{"formula": "BaInIrZn", "sg": "R3m", "xc": "PET-OMAD-S (machine-learned potential)", "shear modulus (VRH average) [GPa]": 16.06, "modulus of elasticity (Hill average) [GPa]": 43.89, "elastic stiffness coefficient c11 [GPa]": 92.51, "elastic stiffness coefficient c12 [GPa]": 60.34, "elastic stiffness coefficient c13 [GPa]": 34.76, "elastic stiffness coefficient c33 [GPa]": 66.65}
{"formula": "AsAuSb", "sg": "P3m1", "xc": "PET-OMAD-S (machine-learned potential)", "shear modulus (VRH average) [GPa]": 36.16, "modulus of elasticity (Hill average) [GPa]": 95.55, "elastic stiffness coefficient c11 [GPa]": 130.3, "elastic stiffness coefficient c12 [GPa]": 56.10, "elastic stiffness coefficient c13 [GPa]": 77.21, "elastic stiffness coefficient c33 [GPa]": 121.3}
{"formula": "S2Sc2Se", "sg": "Fdd2", "xc": "PET-MAD-S 1.6 (machine-learned potential)", "shear modulus (VRH average) [GPa]": 39.53, "modulus of elasticity (Hill average) [GPa]": 95.51, "maximum phonon frequency at Γ (simulation cell) [1/cm]": 347.8, "ΔE_mix vs. Fddd Sc2S3 and Fddd Sc2Se3 [meV atom⁻¹]": 7.785, "νH": 0.208, "isotropic aggregate VP [km s⁻¹]": 5.555}
{"formula": "Y2CoNiB2N2", "sg": "P-4m2", "xc": "MACE-MPA-0 (machine-learned potential)", "shear modulus (VRH average) [GPa]": 96.45, "modulus of elasticity (Hill average) [GPa]": 246.1, "elastic stiffness coefficient c11 [GPa]": 294.4, "elastic stiffness coefficient c12 [GPa]": 139.3, "elastic stiffness coefficient c13 [GPa]": 124.2, "elastic stiffness coefficient c33 [GPa]": 283.8}
{"formula": "BaF6LiZn", "sg": "P312", "xc": "GGA-PBEsol", "shear modulus (VRH average) [GPa]": 18.11, "modulus of elasticity (Hill average) [GPa]": 48.60, "elastic stiffness coefficient c11 [GPa]": 71.86, "elastic stiffness coefficient c12 [GPa]": 40.22, "elastic stiffness coefficient c13 [GPa]": 39.38, "elastic stiffness coefficient c33 [GPa]": 79.14}
{"formula": "InAl2As2Sb", "sg": "Cm", "xc": "GGA-PBEsol", "shear modulus (VRH average) [GPa]": 30.35, "modulus of elasticity (Hill average) [GPa]": 77.65, "maximum phonon frequency at Γ (simulation cell) [1/cm]": 347.6, "νH": 0.279, "estimated Vickers hardness (empirical correlation) [GPa]": 4.583, "isotropic aggregate VP [km s⁻¹]": 4.643}
{"formula": "PRhZr2", "sg": "Amm2", "xc": "PET-OMat-S (machine-learned potential)", "shear modulus (VRH average) [GPa]": 54.19, "modulus of elasticity (Hill average) [GPa]": 145.3, "νH": 0.341, "isotropic aggregate VP [km s⁻¹]": 5.529, "isotropic aggregate VS [km s⁻¹]": 2.715, "Debye temperature ΘD from the average sound velocity [K]": 347.2}
{"formula": "Ra3Se4Sr", "sg": "Cmmm", "xc": "GGA-PBEsol", "shear modulus (VRH average) [GPa]": 21.66, "modulus of elasticity (Hill average) [GPa]": 54.81, "νH": 0.265, "isotropic aggregate VP [km s⁻¹]": 3.308, "isotropic aggregate VS [km s⁻¹]": 1.870}